Simulation summary

SrRuO3 [C2/c] was studied in r²SCAN (remark: elastically unstable), where its elastic constant C66 equals -16.8 GPa and its elastic constant C35 equals 1.6 GPa.
Within r²SCAN, the 197Au Mössbauer spectrum of IrAuSb4 [P21/c] is found to have an electric quadrupole splitting at the gold nucleus of -0.46 mm/s, an electric field gradient V_zz at Au of -4.05 ×10²¹ V/m² and an Au quadrupolar asymmetry parameter η_Q of 0.68.
Fe2PaWO8 [I-4m2] was studied in HSE06, where its calculated direct gap E_g^dir equals 1.37 eV and its calculated band gap in the presence of spin-orbit coupling equals 1.28 eV.
Within r²SCAN+rVV10, TmMg(100)/MgAl2O4(100) (remark: this method failed a lab check: work of separation) is found to have an ideal work of separation of 1.97 J/m².
Within r²SCAN with HSE06 band edges, a native O interstitial in magnesium palladium platinum oxide (MgPd2PtO6) [Cmmm] (remark: further charges may be stable) is found to have a (+2/0) CTL above the VBM of 0.05 eV.
Within r²SCAN, the Mg-Ir-Pt compound Mg8Ir2Pt [Immm] is found to have an electric field gradient V_zz at Ir of 3.23 ×10²¹ V/m², an Ir quadrupolar asymmetry parameter η_Q of 0.49, a magnitude of e²qQ/h at the Ir site of 63.8 MHz, a highest NQR transition frequency for Ir of 33.1 MHz, an electric field gradient V_zz at Pt of 5.62 ×10²¹ V/m² and a Pt quadrupolar asymmetry parameter η_Q of 0.29.
Cl2Se2Sn3 [C2/m] was studied in r²SCAN+rVV10 shifted to the HSE06 gap, where its direct absorption coefficient at 589 nm equals 12 per μm.
Within r²SCAN+rVV10, C12H11Cl2HgNO3 [P-1] is found to have a magnitude of e²qQ/h at the Hg site of 364 MHz and a highest NQR transition frequency for Hg of 197 MHz.
ThO2(110) with a Bi(0001) overlayer was studied in r²SCAN+rVV10 with HSE06 band edges, where its Φ_Bn equals 3.34 eV.
The 193Ir Mössbauer spectrum of IrPdIn2 [P4/mmm] was studied in r²SCAN, where its electric quadrupole splitting at the iridium nucleus equals -0.77 mm/s, its electric field gradient V_zz at Ir equals -4.99 ×10²¹ V/m² and its Ir quadrupolar asymmetry parameter η_Q equals 0.00.
A Ge antisite on the Si site in ordered CaGe0.5Si0.5N2 [I-4] (reservoirs: phases into which the host would decompose) was studied in r²SCAN with HSE06 band edges (remark: further charges may be stable), where its defect formation energy with E_F halfway between the VBM and CBM equals 0.00 eV.
Ca6PtBi2 [P-62m] was studied in r²SCAN+rVV10, where its electric field gradient V_zz at Pt equals 18.1 ×10²¹ V/m² and its Pt quadrupolar asymmetry parameter η_Q equals 0.00.
Within PBE0, a pair made of H at an interstitial site and Al on the Ge site in α-quartz germanium(IV) oxide is found to have a (+1/0) CTL above the VBM of 1.01 eV.
the Ti-Au-In compound Ti2Au2In [P4/mbm] was studied in r²SCAN with spin–orbit coupling, where its orbital moment per Ti atom (M ∥ a) equals 0.016 μ_B.
BBaLiO3 [P21/c] (T = 300 K) was studied in r²SCAN, where its percent of heat-carrying phonon scattering due to four-phonon processes equals 10 and its percentage contribution of tunneling to thermal conductivity equals 15.
Within r²SCAN, the 193Ir Mössbauer effect in Ba-Ir-Pd-Sn compound Ba2IrPd3Sn4 [P-4m2] is found to have an electric quadrupole splitting at the iridium nucleus of 0.06 mm/s.
Within r²SCAN, the 197Au Mössbauer effect in Ba-Au-In compound Ba2AuIn7 [P4mm] is found to have an electric quadrupole splitting at the gold nucleus of -0.64 mm/s, an electric field gradient V_zz at Au of -6.00 ×10²¹ V/m² and an Au quadrupolar asymmetry parameter η_Q of 0.00.
ordered Mg0.2Cd0.8S [I-4] was studied in r²SCAN+rVV10, where its root-mean-square displacement of Mg along one axis at 298 K equals 0.120 Å, its root-mean-square displacement of Cd along one axis at 298 K equals 0.133 Å and its root-mean-square displacement of S along one axis at 298 K equals 0.118 Å.
Within r²SCAN with spin–orbit coupling, conduction electrons in silver aluminium oxide [P63/mmc] is found to have a thermoelectric power (TEP) at 600 K with doping of 1e+21 per cubic centimetre of -50 μV/K.
LaHf2Co9 [R-3m] was studied in r²SCAN with spin–orbit coupling, where its La orbital magnetic moment (spin quantization axis along c) equals -0.019 μ_B, its Hf orbital magnetic moment (spin quantization axis along c) equals -0.045 μ_B, its orbital moment per La atom (M ∥ a) equals -0.019 μ_B and its orbital moment per Hf atom (M ∥ a) equals -0.041 μ_B.
niobium nickel germanide (Nb9Ni4Ge) [I4/mcm] was studied in r²SCAN, where its position of the lowest plasmon resonance equals 19.51 eV and its width of the hyperbolic frequency range equals 0.00 eV.
Within r²SCAN, the 197Au Mössbauer effect in La-Y-Au compound LaYAu2 [P4/mmm] is found to have an electric quadrupole splitting at the gold nucleus of -0.74 mm/s, an electric field gradient V_zz at Au of -7.00 ×10²¹ V/m² and an Au quadrupolar asymmetry parameter η_Q of 0.00.
BaAg2SiSeS3 [P1] was studied in r²SCAN, where its √⟨u_a²⟩ of Ag at 298 K equals 0.176 Å, its square root of the b-axis mean-square displacement of Ag at 298 K equals 0.178 Å, its root-mean-square displacement of silver along the c axis at 298 K equals 0.190 Å, its √⟨u_a²⟩ of Ba at 298 K equals 0.119 Å, its square root of the b-axis mean-square displacement of Ba at 298 K equals 0.119 Å and its root-mean-square displacement of barium along the c axis at 298 K equals 0.111 Å.
Within r²SCAN with spin–orbit coupling, rubidium manganese scandium sulfide (RbMnScS3) [Cmcm] is found to have an orbital contribution to the Mn magnetic moment with spins oriented along [0.10 1 0] of 0.007 μ_B and a Mn orbital magnetic moment (spin quantization axis along c) of 0.005 μ_B.